SrCa2F6 (P-3m1), -1.2% biaxial strain in the (0001) plane
functional: DFT (r2SCAN)
orientationally averaged electronic relative permittivity ε_r,∞: 2.200

trigonal Mo2Se3Te (P3m1), +1.2% biaxial strain in the (0001) plane
functional: PBE+D3(BJ)
remark: doubtful
orientationally averaged electronic relative permittivity ε_r,∞: 15.71
isotropically averaged refractive index n(λ → ∞): 3.963

hexagonal Ba3BPO3 (P63/mmc), +2% biaxial strain in the (0001) plane
functional: DFT (LDA)
orientationally averaged electronic relative permittivity ε_r,∞: 5.302
isotropically averaged refractive index n(λ → ∞): 2.303

wurtzite CdS (P63mc)
functional: DFT (PBE)
remark: doubtful
orientationally averaged electronic relative permittivity ε_r,∞: 6.101
isotropically averaged refractive index n(λ → ∞): 2.470
observed: electronic permittivity = 5.23, refractive index = 2.506 (wurtzite, at 589 nm, 293 K)